* ordered Hf0.2Zr0.4Ti0.4N (C2/m): GGA-PBE unit-cell edge length a 9.965 angstrom, b lattice parameter 4.474 angstrom, lattice parameter c 7.049 angstrom, mass density 7.858 g/cc, mean nearest-neighbour (NN) spacing 2.189 angstrom, β angle of the conventional unit cell 134.9 °
* HfPtSi (F-43m), ε_[001] = +3%, uniaxial: rev-vdW-DF2 strain energy 6.604 meV atom⁻¹, axial stress under uniaxial loading (tensile positive) 3.775 GPa
* Sn3CGe2 (P3m1): LDA bulk modulus B 70 GPa
* Ba3PbTa2O9 (P-3m1): r²SCAN (remark: doubtful: it includes the strain energy of another functional's geometry) formation enthalpy -2.99 eV per atom